Calculated properties

G0W0@r2SCAN, with spin-orbit coupling where it matters, at 300 K predicts that In4SbP3 in P-4m2 (start: r²SCAN, carriers: holes) has a m*$_{DOS}$ (holes, G0W0) of 0.26 m0.